{"compound": "Ru4ZnP2", "space_group": "I4/mmm", "method": "r²SCAN", "net magnetization [μ_B/atom]": 0.0}
{"compound": "KFePO4", "space_group": "P21/c", "method": "r2SCAN+U", "net magnetization [μ_B/atom]": 0.0}
{"compound": "Hf4GaP", "space_group": "P4/mcc", "method": "r2SCAN+rVV10", "density ρ [g/cm³]": 12.28, "decomposition energy (negative if stable) [meV/atom]": 30, "atomisation energy per atom [eV per atom]": 6.37, "Fermi-level density of states [per eV per atom]": 0.36}
{"compound": "Tl5Nb2S4Cl9", "space_group": "Immm", "method": "r2SCAN+rVV10", "computed energy gap [eV]": 1.7}
{"compound": "Mg4Ir7Ge6", "space_group": "Im-3m", "method": "r²SCAN", "compression modulus [GPa]": 178}
{"compound": "Be32AsSe31", "space_group": "P-43m", "system": "(110) slab", "method": "r²SCAN", "specific surface energy [J/m2]": 0.6}
{"compound": "UTaC2", "space_group": "R-3m", "method": "r2SCAN+rVV10", "net magnetization [μ_B/atom]": 0.0}
{"compound": "LiMgCuAl", "space_group": "F-43m", "system": "(111) slab", "method": "r²SCAN", "specific surface energy [J/m2]": 0.8}